1. regular Al atom (as a self-trapping site) near the interface of amorphous Al2O3 on amorphous InGaZn4O7, 4-coordinated site (all O) in amorphous Al2O3, 3.7 Å away from interface 2: TASK (remark: one site in one model; shallow levels aren't counted) Fermi-level-independent charge state in the band gap of amorphous InGaZn4O7 0.00 e